## lutetium copper silicide LuCuSi [P6₃/mmc, No. 194], (11-20) surface, 4.1 Å film
r²SCAN results
conduction band minimum below the vacuum level: 3.8 eV

## Sb₂STe₂ [P2/m, No. 10], sheet, 1 layer
r2SCAN+D3(BJ) results
conduction band minimum below the vacuum level: 4.6 eV

## SrMoF6 [Fm-3m], (001) surface, 13.0 Å film
HSE06 results
remark: doubtful
conduction band minimum below the vacuum level: 5.4 eV

## TlIn4I5 [Immm], (100) surface, 9.6 Å film
PBEsol results
conduction band minimum below the vacuum level: 3.1 eV

## Y2ScN3 [Immm], (010) surface, 7.1 Å film
HSE06 results
conduction band minimum below the vacuum level: 2.5 eV

## cesium gold germanide Cs₃AuGe₄ [Pmmn, No. 59], (100) surface, 7.1 Å film
HSE06 results
conduction band minimum below the vacuum level: 1.4 eV

## SrZnOTe [P6₃mc, No. 186], (11-20) surface, 6.2 Å film
HSE06 results
conduction band minimum below the vacuum level: 2.1 eV

## Ge₅Si [P2₁/m, No. 11], (001) surface, 9.7 Å film, hydrogen-capped
HSE06 results
conduction band minimum below the vacuum level: 3.5 eV

## magnesium copper phosphide MgCuP [P6₃mc, No. 186], (11-20) surface, 11.8 Å film
r2SCAN+D3(BJ)-ATM results
conduction band minimum below the vacuum level: 2.8 eV

## LiVF6 [C2/m], (100) surface, 11.3 Å film
EV93 results
conduction band minimum below the vacuum level: 6.4 eV

## barium palladium telluride BaPdTe, (110) film, about 11 Å thick (on the ordered crystal's own axes)
PBEsol results
conduction band minimum below the vacuum level: 3.0 eV

## mercury zinc telluride Hg₃Zn₂Te₅ [Imm2, No. 44], (010) surface, 11.2 Å film
MS-B86bl results
conduction band minimum below the vacuum level: 4.0 eV

## bismuth indium telluride Bi₃InTe₆ [Cmc2₁, No. 36], (110) surface, 9.6 Å film
PBEsol results
conduction band minimum below the vacuum level: 4.9 eV

## strontium vanadium oxide SrV₃O₈ [C2/m, No. 12], (110) surface, 4.7 Å film
rev-vdW-DF2+SOC results
conduction band minimum below the vacuum level: 5.6 eV

## AgH₃NBr [P2₁/m, No. 11], (010) surface, 11.8 Å film
HSE06 results
conduction band minimum below the vacuum level: 2.3 eV

## Bi2In2Sb2Te9 [C2/m], sheet, 2 layers
HSE12s results
conduction band minimum below the vacuum level: 4.8 eV

## Sn₂PtS₄Se₂ [Cm, No. 8], sheet, 2 layers
r2SCAN-L results
remark: doubtful
conduction band minimum below the vacuum level: 5.0 eV

## Si₃Ge₂Sn [I-4m2, No. 119], (100) surface, 8.0 Å film, hydrogen-capped
LDA results
conduction band minimum below the vacuum level: 3.7 eV

## SiBiTe₃ [R-3, No. 148], sheet, 2 layers
r²SCAN results
conduction band minimum below the vacuum level: 3.9 eV

## rubidium vanadium bromide RbVBr₃ [P6₃/mmc, No. 194], (10-10) surface, 6.3 Å film
HSE06 results
conduction band minimum below the vacuum level: 1.2 eV

## Cu₂HgGeSTe₃ [Cm, No. 8], (010) surface, 8.5 Å film
PBEsol results
conduction band minimum below the vacuum level: 4.1 eV

## epsilon-diindium trisulfide, (10-10) surface, 7.6 Å film
HSE06 results
conduction band minimum below the vacuum level: 4.5 eV

## Cd4ZnTe5 [Cm], (010) surface, 9.0 Å film
rev-vdW-DF2 results
conduction band minimum below the vacuum level: 3.9 eV

## double perovskite Ca₂ScOsO₆, (010) surface, 11.2 Å film
HSE06 results
remark: not the ground state
conduction band minimum below the vacuum level: 3.7 eV

## Hf3Se4Te2 [C2/m], sheet, 1 layer
HSE06+D3 results
conduction band minimum below the vacuum level: 4.7 eV

## SiAs, neutral Si vacancy (site 3 of 3) in a sheet, 36-atom cell
r2SCAN+D4 results
conduction band minimum below the vacuum level: 4.7 eV

## lanthanum scandium nickel phosphide LaScNiP₂ [P6₃mc, No. 186], (10-10) surface, 3.5 Å film
HSE06 results
conduction band minimum below the vacuum level: 2.5 eV

## TiCl₂ (titanium(II) chloride) [R3m, No. 160], sheet, 3 layers
r2SCAN+D3(BJ) results
conduction band minimum below the vacuum level: 3.4 eV

## Sc4C2SSe [P-6m2], (11-20) surface, 5.2 Å film
HSE06 results
conduction band minimum below the vacuum level: 3.2 eV

## Cs₂N₃Br [P4/mbm, No. 127], (100) surface, 12.5 Å film
r²SCAN results
conduction band minimum below the vacuum level: 0.7 eV

## SrHN [I4mm, No. 107], (110) surface, 10.6 Å film
rev-vdW-DF2 results
conduction band minimum below the vacuum level: 1.9 eV

## Sn₂S₃ (ditin trisulfide), sheet
HSE06 results
conduction band minimum below the vacuum level: 4.4 eV